Within HSE06 hybrid DFT, Bi2O2Te (I4/mmm) (+1.5% shear strain between [100] and [001]) is found to have a nearest-neighbor distance averaged over all atoms of 2.535 angstrom, a d_min(Te–first shell) of 3.390 angstrom and a longest Te–X distance (X = first-shell neighbor) of 4.402 angstrom.
Within r²SCAN+D3(BJ), Hf3Te2 (I4/mmm) (+2.4% biaxial strain in the (001) plane, other dimensions held) is found to have a nearest-neighbor distance averaged over all atoms of 2.966 angstrom, a d_min(Te–first shell) of 2.962 angstrom and a longest Te–X distance (X = first-shell neighbor) of 2.981 angstrom.
the Ce-Sn compound CeSn (Cmcm) (at the lattice parameters of CeGa) was studied in GGA-PBEsol, where its nearest-neighbor distance averaged over all atoms equals 2.920 angstrom and its average Sn-site bond length (2 nearest neighbors) equals 2.844 angstrom.
the Y-Ni-Cd compound Y3NiCd2 (P-3m1) (at the lattice parameters of Y3PtCd2) was studied in r2SCAN meta-GGA, where its nearest-neighbor distance averaged over all atoms equals 3.099 angstrom and its average Ni-site bond length (8 nearest neighbors) equals 3.114 angstrom.
Within r2SCAN meta-GGA, W5S6 (tungsten sulfide) (P-31c) (at the lattice parameters of Cr5S6) is found to have a nearest-neighbor distance averaged over all atoms of 2.463 angstrom and an average W-site bond length (6 nearest neighbors) of 2.514 angstrom.
Within r2SCAN meta-GGA, CdSnZn2O4 (cadmium tin zinc oxide) (P2/m) (at the lattice parameters of MgSnZn2O4) is found to have a nearest-neighbor distance averaged over all atoms of 2.108 angstrom and an average Cd-site bond length (6 nearest neighbors) of 2.315 angstrom.
the Ti-Cu-Al compound Ti2CuAl2 (I4mm) ((001) in-plane biaxial strain of +2%, no out-of-plane cell relaxation) was studied in r2SCAN meta-GGA, where its nearest-neighbor distance averaged over all atoms equals 2.702 angstrom, its d_min(Al–first shell) equals 2.548 angstrom and its longest Al–X distance (X = first-shell neighbor) equals 2.904 angstrom.
the Sr-Cd-Bi compound SrCd5Bi4 (P-3m1) (+1% uniaxial deformation along [11-20], cell otherwise fixed) was studied in r2SCAN meta-GGA, where its nearest-neighbor distance averaged over all atoms equals 3.062 angstrom, its d_min(Cd–first shell) equals 2.986 angstrom and its longest Cd–X distance (X = first-shell neighbor) equals 3.345 angstrom.
GeAs2Te4 (R-3m) (+1% biaxial strain in the (0001) plane, other dimensions held) was studied in r²SCAN+rVV10, where its nearest-neighbor distance averaged over all atoms equals 2.890 angstrom, its d_min(Te–first shell) equals 2.844 angstrom and its longest Te–X distance (X = first-shell neighbor) equals 3.016 angstrom.
In2AgAu3Sn3 (P3m1) (+2.25% shear strain between [11-20] and [0001]) was studied in r2SCAN meta-GGA, where its nearest-neighbor distance averaged over all atoms equals 2.806 angstrom, its d_min(In–first shell) equals 2.762 angstrom and its longest In–X distance (X = first-shell neighbor) equals 2.921 angstrom.
MnP-type VS ((010) in-plane biaxial strain of -2.4%, no out-of-plane cell relaxation) was studied in r2SCAN meta-GGA, where its nearest-neighbor distance averaged over all atoms equals 2.293 angstrom, its d_min(S–first shell) equals 2.293 angstrom and its longest S–X distance (X = first-shell neighbor) equals 2.447 angstrom.
TaPCl (Cm) (+2% biaxial strain in the (001) plane, other dimensions held) was studied in r²SCAN+D3(BJ), where its nearest-neighbor distance averaged over all atoms equals 2.436 angstrom, its d_min(Ta–first shell) equals 2.428 angstrom and its longest Ta–X distance (X = first-shell neighbor) equals 2.729 angstrom.
Y2NbVO8 (yttrium niobium vanadium oxide) (I-4m2) ((110) in-plane biaxial strain of +1%, no out-of-plane cell relaxation) was studied in HSE06 hybrid DFT, where its nearest-neighbor distance averaged over all atoms equals 1.861 angstrom, its d_min(Nb–first shell) equals 1.835 angstrom and its longest Nb–X distance (X = first-shell neighbor) equals 1.835 angstrom.
delta-NbN (at the lattice parameters of HfN) was studied in r2SCAN meta-GGA, where its nearest-neighbor distance averaged over all atoms equals 2.263 angstrom and its average Nb-site bond length (6 nearest neighbors) equals 2.263 angstrom.
Ge4STe3 (R3m) (+1% biaxial strain in the (0001) plane, other dimensions held) was studied in HSE06 hybrid DFT, where its nearest-neighbor distance averaged over all atoms equals 2.630 angstrom, its d_min(Ge–first shell) equals 2.460 angstrom and its longest Ge–X distance (X = first-shell neighbor) equals 3.227 angstrom.
Sn2PtSe6 (C2/m) (+2% biaxial strain in the (001) plane, other dimensions held) was studied in r²SCAN+rVV10, where its nearest-neighbor distance averaged over all atoms equals 2.610 angstrom, its d_min(Sn–first shell) equals 2.710 angstrom and its longest Sn–X distance (X = first-shell neighbor) equals 2.748 angstrom.
the Cu-Ga compound Cu6Ga (R-3m) (at the lattice parameters of Cu6Pb) was studied in r2SCAN meta-GGA, where its nearest-neighbor distance averaged over all atoms equals 2.543 angstrom and its average Ga-site bond length (14 nearest neighbors) equals 2.856 angstrom.
Within r2SCAN meta-GGA, MgZn5O6 (magnesium zinc oxide) (C222) ((010) in-plane biaxial strain of +1.6%, no out-of-plane cell relaxation) is found to have a nearest-neighbor distance averaged over all atoms of 1.991 angstrom, a d_min(O–first shell) of 1.983 angstrom and a longest O–X distance (X = first-shell neighbor) of 2.000 angstrom.
Within HSE06 hybrid DFT, Pb4HgS5 (lead mercury sulfide) (I4) (remark: doubtful: two programs disagree under PBEsol) is found to have a nearest-neighbor distance averaged over all atoms of 2.780 angstrom and an average Hg-site bond length (5 nearest neighbors) of 2.755 angstrom.
Within r2SCAN meta-GGA, La2Cu6In (P-3m1) (on the lattice of La2Cu6Al) is found to have a nearest-neighbor distance averaged over all atoms of 2.603 angstrom and an average In-site bond length (6 nearest neighbors) of 2.725 angstrom.
Ba2IrO4 (barium iridium oxide) (I4/mmm) ((001) in-plane biaxial strain of +2%, no out-of-plane cell relaxation) was studied in r2SCAN meta-GGA, where its nearest-neighbor distance averaged over all atoms equals 2.235 angstrom, its d_min(Ba–first shell) equals 2.700 angstrom and its longest Ba–X distance (X = first-shell neighbor) equals 2.895 angstrom.
Within HSE06 hybrid DFT, CdGa4As4Se (R3m) (+3% uniaxial deformation along [11-20], cell otherwise fixed) is found to have a nearest-neighbor distance averaged over all atoms of 2.485 angstrom, a d_min(Ga–first shell) of 2.442 angstrom and a longest Ga–X distance (X = first-shell neighbor) of 2.509 angstrom.
Within r2SCAN meta-GGA, CaTiPb2O6 (P4mm) (+1.5% biaxial strain in the (001) plane, other dimensions held) is found to have a nearest-neighbor distance averaged over all atoms of 2.082 angstrom, a d_min(Ti–first shell) of 1.731 angstrom and a longest Ti–X distance (X = first-shell neighbor) of 1.731 angstrom.
Y5NiSe4 (yttrium nickel selenide) (I4/m) ((001) in-plane biaxial strain of +2.4%, no out-of-plane cell relaxation) was studied in r2SCAN meta-GGA, where its nearest-neighbor distance averaged over all atoms equals 2.793 angstrom, its d_min(Y–first shell) equals 2.677 angstrom and its longest Y–X distance (X = first-shell neighbor) equals 3.130 angstrom.